r2SCAN+rVV10 predicts that Ba2NI in P-3m1 has a net magnetic moment μ of 0.00 Bohr magnetons per atom.
PBE predicts that CaNiGa2 in Cmcm has a net magnetic moment μ of 0.00 Bohr magnetons per atom.
r2SCAN+U predicts that Mn6Na5O36Pd12 in No. 8 (remark: the magnetic order is undecided) has a net magnetic moment μ of 0.02 Bohr magnetons per atom.
r²SCAN predicts that As2Mn2Na in No. 99 has a net magnetic moment μ of 0.00 Bohr magnetons per atom.
r²SCAN predicts that Br4KMn in No. 2 has a net magnetic moment μ of 0.67 Bohr magnetons per atom.
r²SCAN predicts that LuMg2 in No. 139 has a net magnetic moment μ of 0.00 Bohr magnetons per atom.
r²SCAN predicts that CaLu2O5Pb in No. 63 has a net magnetic moment μ of 0.00 Bohr magnetons per atom.
r²SCAN gives Fe6P2Si in No. 189 a net magnetic moment μ of 1.37 Bohr magnetons per atom.
r²SCAN predicts that AuK3Se2 in No. 167 has a net magnetic moment μ of 0.00 Bohr magnetons per atom.
r²SCAN predicts that BiCa6O8 in No. 225 (remark: the magnetic order is undecided) has a net magnetic moment μ of 0.03 Bohr magnetons per atom.
r2SCAN+rVV10 gives Br6PbTe in No. 148 a net magnetic moment μ of 0.00 Bohr magnetons per atom.
r²SCAN predicts that Li5Mn3N4 in No. 111 has a net magnetic moment μ of 0.00 Bohr magnetons per atom.
r²SCAN predicts that Ba2O5Ti2 in No. 123 has a net magnetic moment μ of 0.00 Bohr magnetons per atom.
r²SCAN predicts that CaGdO6Ti2 in No. 31 has a net magnetic moment μ of 0.60 Bohr magnetons per atom.
r²SCAN predicts that BaCr2H6 in Cmmm has a net magnetic moment μ of 0.00 Bohr magnetons per atom.
PBE gives cubic Laves phase Ni2Pr (remark: 4f moments left out) a net magnetic moment μ of 0.00 Bohr magnetons per atom.
r²SCAN predicts that RbMnCrF6 in F-43m has a net magnetic moment μ of 0.89 Bohr magnetons per atom.
PBE predicts that B2CoHfO6 in No. 148 has a net magnetic moment μ of 0.00 Bohr magnetons per atom.
r2SCAN+U gives MgO5V4 in No. 160 a net magnetic moment μ of 0.00 Bohr magnetons per atom.
r2SCAN+rVV10 predicts that V4TeS8Br4 in Pmmn has a net magnetic moment μ of 0.00 Bohr magnetons per atom.
r²SCAN gives Re2NiIr3 in P-62m a net magnetic moment μ of 0.00 Bohr magnetons per atom.
r²SCAN predicts that Sc7Tl3 in No. 71 (remark: the magnetic order is undecided) has a net magnetic moment μ of 0.39 Bohr magnetons per atom.
r2SCAN+rVV10 gives AsSbSc2 in No. 166 a net magnetic moment μ of 0.00 Bohr magnetons per atom.
r²SCAN predicts that BaP2Ti2 in No. 139 has a net magnetic moment μ of 0.00 Bohr magnetons per atom.